Computed values

Within HSE06 ΔSCF on r2SCAN+rVV10 geometries, a C atom (bonded to 2 H and 2 C) of intact adsorbed (2,4-dimethylpentadienyl)(ethylcyclopentadienyl)ruthenium on monoclinic HfO2(-111) hydroxylated to 2.3 bridged and 2.3 terminal OH groups/nm² (adsorbate coverage of 0.76 per nm²) (remark: not checked against measurements) is found to have a core-level C 1s binding-energy shift (relative to C bonded to 2 H and 2 C in gaseous Ru(EtCp)(dmpd)) of -0.36 eV. Within r2SCAN meta-GGA, an O atom (bonded to 1 In and 2 Zn at 1.86 to 2.11 Å) in underdense amorphous InGaZnO4 of density 5.24 g/cm³ (defect-free, melt-quenched sample 3) (remark: such values missed their lab check; a learned potential made the glass) is found to have a ¹⁷O quadrupolar coupling constant C_Q of 3.57 MHz and an asymmetry ηQ of the quadrupole coupling tensor of 0.67. An inhibitor layer of butanethiol (bound by BuSH + OH* → C4H9S* + H2O) on OH-terminated amorphous SiO2 (4.1 OH nm⁻²) (cell footprint 1.45 nm²) was studied in r2SCAN+rVV10 (remark: this method missed its lab check on layers' densities and losses; one patch of a glass that a learned potential made; the slab has a lower form; this layer may not form), where its reaction energy per added molecule from 0 to 0.7 per nm² equals 0.24 eV, its reaction energy per added molecule from 0.7 to 1.4 per nm² equals 0.35 eV, its reaction energy per added molecule from 1.4 to 2.1 per nm² equals 0.22 eV and its reaction energy per added molecule from 2.1 to 2.8 per nm² equals 0.34 eV. Within rev-vdW-DF2, the band of the C-H stretch of CH3 bonded to N (the higher in wavenumber of 2 such; 2 modes per cell) at the reacting site before the step NMe2* + H* → HNMe2 (earlier: HNMe2 dissociates at a bond to H) on clean Ru(0001) (cell covering 1.0 square nanometres) (remark: such values missed their lab check in r2SCAN+rVV10) is found to have a mean harmonic wavenumber weighted by IR intensity of 2900 cm-1. HCOOH* dissociation to HCOO* + H* on F/Mo(110) with 7.1 F atoms/nm² (1.12 nm² of surface per periodic cell) was studied in r2SCAN+rVV10//rev-vdW-DF2 (remark: not checked against measurements; the layer rearranges into a higher form than its reference, and a lower one may exist), where its energy change of the surface reaction, each species adsorbed on its own equals -0.91 eV. The recoil ejection of SiH from the surface of Si(111), with one H on each top Si atom, then modified (added H: 1.7 per nm²) (center-of-mass impulse on SiH along the outward normal, with its Si atom 1.50 Å below the highest atom and 3 Si-Si bonds to the substrate, cell area 1.15 nm², T = 0 K) was studied in r2SCAN meta-GGA (remark: Bader's method divides the host's own bonds unreliably), where its Bader partial charge on the recoil silicon atom before it is kicked equals 0.61 e and its mean Bader charge on the bonded Si neighbors before the kick equals 0.63 e. SiClI3 adsorbate on the silicon-terminated (111) face of TiSi2 in the C54 structure was studied in rev-vdW-DF2, where its shortest I-Ti distance (adsorbate I, surface Ti) equals 3.08 Å, its r(Cl–Si) within the adsorbate equals 2.06 Å and its longest Si–I bond in the adsorbed species equals 2.55 Å. A magnesium dopant on an aluminum site in corundum (alumina) (q = -1) was studied in r2SCAN meta-GGA (remark: such values missed their lab check), where its initial-state O 1s core-level shift (CLS) in binding energy vs. pristine bulk, mean over 3 atoms 1.9 Å from the defect centre equals -0.99 eV, its initial-state O 1s core-level shift (CLS) in binding energy vs. pristine bulk, mean over 3 atoms 2.1 Å from the defect centre equals -0.90 eV and its initial-state O 1s core-level shift (CLS) in binding energy vs. pristine bulk, mean over 2 atoms 3.2 Å from the defect centre equals -0.39 eV.